| Formula | Symmetry | System | Method | Surface formation energy [J m⁻²] |
|---|---|---|---|---|
| monoclinic TiAlBiCaO₆ (0 1 2) surface | Pc, monoclinic | - | r2SCAN meta-GGA | 1.12 |
| cubic FeCrV₂ (3 3 1) surface | Fm3̄m, cubic | spin-paired calculation | GGA-PBEsol | 3.57 |
| rhombohedral BeZnSiO₄ (022̄1) surface | R3̄, rhombohedral | - | r2SCAN meta-GGA | 1.21 |
| MnAg3 | P4/mmm | (001) surface | r2SCAN meta-GGA | 1.09 |
| cubic NdCs₂IO₆ (2 1 0) surface | Fm3̄m, cubic | - | r2SCAN+rVV10 | 1.06 |
| KZnInSbAs | Pnma | (210) surface | r2SCAN+rVV10 | 0.62 |
| triclinic Hf₄Rb₄Ge₃O₁₆ (0 1 0) surface | P1, triclinic | - | r2SCAN meta-GGA | 0.62 |
| monoclinic AlGaO₃ (1 0 0) surface | - | - | r2SCAN meta-GGA | 0.84 |
| orthorhombic Ti₄LaCa₃N₈ (2 0 1) surface | Cmm2, orthorhombic | - | r2SCAN meta-GGA | 1.45 |
| rhombohedral SbPo₂Te₂ (112̄6) surface | R3̄m, rhombohedral | - | r2SCAN+rVV10 | 0.26 |
| orthorhombic MgNaBr₂Cl (0 1 0) surface | Pnma, orthorhombic | different surface termination | r2SCAN meta-GGA | 0.32 |
| orthorhombic CaGeN₂ (0 1 1) surface | P2₁2₁2₁, orthorhombic | - | r2SCAN+U | 1.61 |
| cubic PdCo₇Fe₈ (1 1 0) surface | Pm3̄m, cubic | - | r2SCAN meta-GGA | 2.43 |
| trigonal AlGa₂Ni₂ (011̄2) surface | P3̄m1, trigonal | spin-paired calculation | r2SCAN meta-GGA | 1.75 |
| orthorhombic NbTaLi₂O₄ (1 0 0) surface | Pmma, orthorhombic | - | r2SCAN meta-GGA | 1.13 |
| monoclinic TaTiSrTl₅Se₈ (0 1 1) surface | P2, monoclinic | - | r2SCAN+rVV10 | 0.35 |
| tetragonal Fe₂Mn₃As₂S (0 0 1) surface | I4/mmm, tetragonal | - | r2SCAN meta-GGA | 0.48 |
| rocksalt lutetium monotelluride (1 0 0) surface | - | - | r2SCAN meta-GGA | 0.21 |
| rhombohedral Si₂O₃CN₂ (101̄0) surface | R32, rhombohedral | - | r2SCAN+rVV10 | 1.43 |
| tetragonal Zn₂GeSiAs₄ (1 0 2) surface | I4̄, tetragonal | - | r2SCAN meta-GGA | 0.78 |
| hexagonal WTeSe (0001) surface | P6₃mc, hexagonal | - | r2SCAN+rVV10 | 0.22 |
| HfGeBr4Cl2 | P1 | (010) surface | r2SCAN meta-GGA | 0.10 |
| monoclinic ordered Ga₀.₅Al₀.₅F₃ (1 0 0) surface | C2/m, monoclinic | - | r2SCAN meta-GGA | 0.81 |
| Cs2LiAsO3 | P21/m | (20-1) surface | r2SCAN meta-GGA | 0.18 |